{"formula": "Sn4SbSeS2", "sg": "P2/m", "xc": "r2SCAN+rVV10", "d_NN(Sn–S) [angstrom]": 2.89, "d_NN(Sn–Se) [angstrom]": 2.98, "d_NN(Sn–Sb) [angstrom]": 3.00}
{"formula": "Nb6MoPt", "sg": "Pm-3", "xc": "r2SCAN", "nearest-neighbour spacing d(Nb–Nb) [angstrom]": 2.57, "d_NN(Nb–Mo) [angstrom]": 2.90, "d_NN(Nb–Pt) [angstrom]": 2.91}
{"formula": "Ti2Pt2SnSi", "sg": "Pm", "xc": "r2SCAN", "d_NN(Ti–Pt) [angstrom]": 2.49, "d_NN(Pt–Si) [angstrom]": 2.50, "d_NN(Pt–Sn) [angstrom]": 2.63}
{"formula": "CuGaMo2O8", "sg": "C2/c", "xc": "r2SCAN", "d_NN(Mo–O) [angstrom]": 1.79, "d_NN(Ga–O) [angstrom]": 1.92, "d_NN(Cu–O) [angstrom]": 2.05}
{"formula": "Hf2TiB2", "sg": "Immm", "xc": "r2SCAN", "nearest-neighbour spacing d(B–B) [angstrom]": 1.84, "d_NN(Ti–B) [angstrom]": 2.33, "d_NN(Hf–B) [angstrom]": 2.50}
{"formula": "Pr2Mo2C3", "sg": "P21/c", "xc": "r2SCAN", "d_NN(Mo–C) [angstrom]": 1.98, "d_NN(Pr–C) [angstrom]": 2.60}
{"formula": "Mg2Pt5B", "sg": "I4mm", "xc": "r2SCAN", "d_NN(Pt–B) [angstrom]": 2.05, "d_NN(Mg–Pt) [angstrom]": 2.80}
{"formula": "C5H12Cl2N4OZn", "sg": "P-1", "xc": "r2SCAN+rVV10", "d_NN(N–H) [angstrom]": 1.01, "d_NN(C–H) [angstrom]": 1.09, "d_NN(C–N) [angstrom]": 1.30, "d_NN(C–O) [angstrom]": 1.35, "d_NN(Zn–N) [angstrom]": 1.96, "d_NN(Zn–Cl) [angstrom]": 2.20}